DFT results

formula & symmetry & case & method & remark & result \\
\hline
TlSe-type In0.5Ga0.5Te & - & - & MACE-MPA-0 (machine-learned potential) & - & formation energy -0.33 eV/atom \\
Mg2BaS3 & Immm & (010) facet, 12.9 Å film & r2SCAN & - & EA 2.74 eV \\
Be2Zn3SSe4 & Cm & - & PBEsol & - & lowest q = 0 optical phonon frequency ν_opt (minus sign if imaginary) 63.44 cm-1 \\
Zn5Pd4Zr & P4/mmm & V_Pd× defect (next to 5 Pd, 8 Zn and 1 Zr), 40-atom cell & HSE06 & - & density of states within about 0.4 eV of the Fermi energy 0.354 states/eV per atom \\
In3MgBa & - & slab model of the (100) surface, about 7 Å thick, with Tl for the outermost In & PBEsol & - & electron work function 3.73 eV \\
PdRhBaSb2 & - & slab model of the (100) surface, about 9 Å thick (on the ordered crystal's own axes), with Co for the outermost Rh & r2SCAN & - & density of states within about 0.2 eV of the Fermi energy 0.533 states/eV per atom; spin polarization ratio near the Fermi energy -6.07 %; largest local spin magnetic moment μ_spin 1.558 μ_B \\
Co3Ni5 & Pmm2 & neutral Co vacancy (site 1 of 3), 32-atom cell & r2SCAN & - & average nearest-neighbor outward relaxation at the defect site -0.024 Å; maximum change in position of a host atom 0.039 Å \\
infinite-layer SrCuO2 & P4/mmm & Mo substituting for Sr, 1 in 8 & HSE06 & doubtful: differences from other cells or methods may come from unequal k-meshes, smearings or other settings & largest local spin magnetic moment μ_spin 1.342 μ_B \\
CuAgF3 & Pnma & - & PBEsol & doubtful & largest local spin magnetic moment μ_spin 0.734 μ_B \\
Ru4NiAl4Ge & Cm & - & PBEsol & - & density of states within about 0.4 eV of the Fermi energy 0.329 states/eV per atom; highest Γ-point phonon frequency of the simulation cell 367.6 cm-1; mixing enthalpy with respect to C2/m Ru4NiGe5 and C2/m Ru4NiAl5 -54.04 meV atom⁻¹ \\
Mo4W8V & R-3m & (10-11) facet, 7.6 Å film & HSE06 & - & density of states within about 0.2 eV of the Fermi energy 0.605 states/eV per atom \\
potassium hexachlorotechnetate & - & slab model of the (111) surface, about 11 Å thick, with Ag for the outermost K & PBEsol & - & density of states within about 0.2 eV of the Fermi energy 1.180 states/eV per atom \\
Bi2Te3 & - & sheet & BLYP & - & EA 3.87 eV \\
VPtS4 & C2/m & - & r2SCAN+rVV10 & - & total magnetic moment per atom 0.17 μB per atom \\
SnFBr & P21/m & - & HSE06 & - & calculated min. direct gap 3.588 eV \\
lonsdaleite silicon & - & F_Si defect, 1 in 36 & mBJ & doubtful & total magnetization of the cell 0.000 μ_B; largest local spin magnetic moment μ_spin 0.000 μ_B \\